First-principles data

The point defect Pd_Hf in monoclinic HfO₂ (P2₁/c, no. 14) (q = 0) was studied in r2SCAN (remark: such values missed their lab check), where its initial-state O 1s binding-energy shift from the perfect crystal (one atom 2.8 Å from the defect's centre) equals -0.72 eV, its initial-state O 1s binding-energy shift from the perfect crystal (one atom 3.4 Å from the defect's centre) equals 0.02 eV and its initial-state O 1s binding-energy shift from the perfect crystal (one atom 3.6 Å from the defect's centre) equals 0.03 eV.

Within r2SCAN, the point defect Nᵢ in alpha-quartz SiO₂ (P3₂21, no. 154) (q = +1) (remark: such values missed their lab check) is found to have an initial-state O 1s binding-energy shift from the perfect crystal (one atom 0.6 Å from the defect's centre) of 4.50 eV, an initial-state O 1s binding-energy shift from the perfect crystal (one atom 2.6 Å from the defect's centre) of 1.25 eV, an initial-state O 1s binding-energy shift from the perfect crystal (one atom 2.7 Å from the defect's centre) of 1.37 eV, an initial-state O 1s binding-energy shift from the perfect crystal (one atom 2.8 Å from the defect's centre) of 1.44 eV, an initial-state O 1s binding-energy shift from the perfect crystal (one atom 2.9 Å from the defect's centre) of 0.88 eV and an initial-state O 1s binding-energy shift from the perfect crystal (one atom 3.1 Å from the defect's centre, the 4th highest in value of 4 sorts there) of 0.72 eV.

The V_O-V_Zr associate in monoclinic HfZrO₄ (Pc, no. 7) (polar orthorhombic polymorph, (001) planes occupied alternately by hafnium and zirconium, defect of net charge -2 at the oxygen position 2.04 to 2.16 Å from 2 Zr and 2.13 Å from 1 Hf) was studied in r2SCAN (remark: such values missed their lab check), where its initial-state O 1s binding-energy shift from the perfect crystal (one atom 3.1 Å from the defect's centre, the lower in value of 2 sorts there) equals -1.05 eV, its initial-state O 1s binding-energy shift from the perfect crystal (one atom 3.1 Å from the defect's centre, the higher in value of 2 sorts there) equals -0.24 eV, its initial-state O 1s binding-energy shift from the perfect crystal (one atom 3.2 Å from the defect's centre) equals 0.15 eV, its initial-state O 1s binding-energy shift from the perfect crystal (one atom 3.3 Å from the defect's centre) equals -0.09 eV, its initial-state O 1s binding-energy shift from the perfect crystal (one atom 3.4 Å from the defect's centre, the lower in value of 2 sorts there) equals -0.93 eV and its initial-state O 1s binding-energy shift from the perfect crystal (one atom 3.4 Å from the defect's centre, the higher in value of 2 sorts there) equals -0.22 eV.

Within r2SCAN, the Ge_Al-Oᵢ associate in α-Al₂O₃ (R3̄c, no. 167) (q = -3) (remark: such values missed their lab check) is found to have an initial-state O 1s binding-energy shift from the perfect crystal (one atom 0.4 Å from the defect's centre) of -2.12 eV, an initial-state O 1s binding-energy shift from the perfect crystal (one atom 1.8 Å from the defect's centre) of -2.45 eV, an initial-state O 1s binding-energy shift from the perfect crystal (one atom 2.3 Å from the defect's centre) of -1.85 eV, an initial-state O 1s binding-energy shift from the perfect crystal (one atom 2.5 Å from the defect's centre) of -1.08 eV, an initial-state O 1s binding-energy shift from the perfect crystal (one atom 2.6 Å from the defect's centre) of -1.88 eV and an initial-state O 1s binding-energy shift from the perfect crystal (one atom 3.1 Å from the defect's centre) of -0.88 eV.